Calculated properties

When interstitial H in amorphous In2O3 (in cells of 150 atoms) (site-averaged value) is calculated with DD-PBE0 (remark: a learned potential made the glass; not checked against measurements; some of its traps are shallow in r2SCAN, and may ionise in a larger cell), the energy as a hydroxyl beside two trapped electrons less that as a hydride (charge -1) is -0.28 eV.